Simulation summary

At the r2SCAN level, Mg2HfTiN4 (#10) shows a cell parameter a of 5.351 Å, a unit-cell edge length b of 3.099 Å and a c lattice constant of 5.357 Å.
According to HISS+SOC, an atomically thin sheet of NaTaBr6 (#12) (N = 2 layers) has a calculated energy band gap of 3.3 eV.